Simulation summary

With r2SCAN+U, we obtain for the (12-32) surface of LaCuO3 (space group R-3c) a surface formation energy of 1.4 J m-2. With derived from G₀W₀@HSE06, we obtain for Y3GaO6 (space group Cmc21) a G₀W₀ quasiparticle gap opening relative to HSE06 of 1.01 eV.